Computed values

Q: What does ωB97M-V//ωB97X-D3(BJ) give for the gas-phase electron-impact dissociative ionization SiF3(NH2) + e⁻ → NH2⁺ + SiF3 + 2e⁻ (remark: not checked against measurements)?
A: The 0 K thermochemical limit for the reaction is 16.26 eV.

Task: estimate the ωB97M-V//ωB97X-D3(BJ) result for the gas-phase dissociative ionization e⁻ + BCl2(NMe3) → BCl2⁺ + NMe3 + 2 e⁻ (remark: not checked against measurements).
Answer: 0 K thermochemical limit for the reaction 8.63 eV

Task: estimate the B2GP-PLYP-D3(BJ)//ωB97X-D3(BJ) result for the gas-phase dissociative electron attachment e⁻ + HNO3 → NO2 + OH⁻ (parent molecule: nitric acid) (remark: not checked against measurements).
Answer: 0 K thermochemical limit for the reaction 0.18 eV

Q: What does r2SCAN-D4//ωB97X-D3(BJ) give for the gas-phase dissociative electron attachment e⁻ + Hthd → thd + H⁻ (parent molecule: 2,2,6,6-tetramethyl-3,5-heptanedione (enol), thd: the neutral radical of the 2,2,6,6-tetramethyl-3,5-heptanedionato ligand) (remark: not checked against measurements)?
A: The 0 K thermochemical limit for the reaction is 3.39 eV.

Q: What does ωB97M-V//ωB97X-D3(BJ) give for the gas-phase electron-impact dissociative ionization FeI(CO)4 + e⁻ → CO⁺ + FeI(CO)3 + 2e⁻ (remark: not checked against measurements; a ground state's spin is unsure)?
A: The 0 K thermochemical limit for the reaction is 15.16 eV.

Q: What does B2GP-PLYP-D3(BJ)//ωB97X-D3(BJ) give for the gas-phase dissociative ionization e⁻ + Pd(hfac) → Pd⁺ + hfac + 2 e⁻ (hfac: hexafluoroacetylacetonato) (remark: not checked against measurements)?
A: The 0 K thermochemical limit for the reaction is 11.41 eV.

Q: What does PBE0-D3(BJ)//ωB97X-D3(BJ) give for the gas-phase ion-pair formation e⁻ + LaOBr → LaO⁺ + Br⁻ + e⁻ (remark: not checked against measurements)?
A: The 0 K thermochemical limit for the reaction is 6.32 eV.

Task: estimate the PBE0-D3(BJ)//ωB97X-D3(BJ) result for the gas-phase ion-pair dissociation e⁻ + ScCl3(CO) → ScCl2(CO)⁺ + Cl⁻ + e⁻ (remark: not checked against measurements).
Answer: 0 K thermochemical limit for the reaction 8.33 eV

Q: What does r2SCAN-D4//ωB97X-D3(BJ) give for the gas-phase dissociative ionization e⁻ + ZrCp2Me → ZrCp2⁺ + CH3 + 2 e⁻ (remark: not checked against measurements)?
A: The 0 K thermochemical limit for the reaction is 8.00 eV.

Task: estimate the CCSD(T)//ωB97X-D3(BJ) result for the gas-phase dissociative ionization e⁻ + ZrCp(OH) → ZrCp + OH⁺ + 2 e⁻ (remark: not checked against measurements; a ground state's spin is unsure).
Answer: 0 K thermochemical limit for the reaction 18.73 eV

Task: estimate the ωB97M-V//ωB97X-D3(BJ) result for dissociative electron ionisation of an isolated CH2SH molecule into CH2⁺, neutral SH and 2 outgoing electrons (parent molecule: sulfanylmethyl radical) (remark: not checked against measurements).
Answer: 0 K thermochemical limit for the reaction 14.14 eV

Task: estimate the B2GP-PLYP-D3(BJ)//ωB97X-D3(BJ) result for Co⁺ production in the gas phase through e⁻ + CoBr → Co⁺ + Br + 2e⁻ (remark: not checked against measurements; the double hybrid and the other functionals disagree; includes a large, rough spin-orbit shift; spin-contaminated; an electronic state is unsure).
Answer: 0 K thermochemical limit for the reaction 10.10 eV

Q: What does CCSD(T)//ωB97X-D3(BJ) give for the NCl2⁺ + H + 2e⁻ channel in electron ionization of gaseous NHCl2 (remark: not checked against measurements)?
A: The 0 K thermochemical limit for the reaction is 13.37 eV.

Task: estimate the PBE0-D3(BJ)//ωB97X-D3(BJ) result for the gas-phase dissociative electron attachment e⁻ + LaCl3(SMe2) → LaCl3⁻ + Me2S (remark: not checked against measurements).
Answer: 0 K thermochemical limit for the reaction -0.34 eV

Task: estimate the ωB97M-V//ωB97X-D3(BJ) result for the gas-phase dissociative electron attachment e⁻ + GeCl2(NMe2) → GeCl2⁻ + NMe2 (remark: not checked against measurements).
Answer: 0 K thermochemical limit for the reaction -0.27 eV

Q: What does PBE0-D3(BJ)//ωB97X-D3(BJ) give for the appearance of H⁺ from gaseous CH2FCHF2 under electron impact (co-products: CH2FCF2 + 2 e⁻) (parent molecule: 1,1,2-trifluoroethane)?
A: The 0 K thermochemical limit for the reaction is 17.72 eV.

Q: What does r2SCAN-D4//ωB97X-D3(BJ) give for the gas-phase dissociative electron attachment e⁻ + Si(OMe)2(OEt) → Si(OMe)(OEt) + OCH3⁻ (remark: not checked against measurements)?
A: The 0 K thermochemical limit for the reaction is 1.51 eV.

Task: estimate the PBE0-D3(BJ)//ωB97X-D3(BJ) result for the gas-phase dissociative ionization e⁻ + disilazane → SiH3NHSiH2⁺ + H + 2 e⁻ (remark: not checked against measurements).
Answer: 0 K thermochemical limit for the reaction 10.37 eV

Task: estimate the r2SCAN-D4//ωB97X-D3(BJ) result for the gas-phase dissociative electron attachment e⁻ + ZnH(NEtMe) → Zn(NEtMe)⁻ + H (remark: not checked against measurements).
Answer: 0 K thermochemical limit for the reaction 2.11 eV

Q: What does B2GP-PLYP-D3(BJ)//ωB97X-D3(BJ) give for the gas-phase dissociative ionization e⁻ + Mo(CF3)F5 → Mo(CF3)F4 + F⁺ + 2 e⁻ (remark: not checked against measurements)?
A: The 0 K thermochemical limit for the reaction is 20.85 eV.

Task: estimate the PBE0-D3(BJ)//ωB97X-D3(BJ) result for the AlBr2⁺ + H + 2e⁻ channel in electron ionization of gaseous AlHBr2 (remark: not checked against measurements).
Answer: 0 K thermochemical limit for the reaction 10.93 eV

Q: What does B2GP-PLYP-D3(BJ)//ωB97X-D3(BJ) give for the gas-phase ion-pair formation e⁻ + NiCl2(NMe3) → NiCl(NMe3)⁺ + Cl⁻ + e⁻ (remark: not checked against measurements; an electronic state is unsure)?
A: The 0 K thermochemical limit for the reaction is 7.24 eV.

Task: estimate the r2SCAN-D4//ωB97X-D3(BJ) result for the gas-phase dissociative ionization e⁻ + ZnCl2(SMe2) → ZnCl(SMe2)⁺ + Cl + 2 e⁻ (remark: not checked against measurements).
Answer: 0 K thermochemical limit for the reaction 10.59 eV

Task: estimate the B2GP-PLYP-D3(BJ)//ωB97X-D3(BJ) result for the appearance of F⁺ from gaseous C2H3F under electron impact (co-products: C2H3 + 2 e⁻) (parent molecule: fluoroethylene) (remark: this method's mean absolute error is over its lab check's limit).
Answer: 0 K thermochemical limit for the reaction 22.62 eV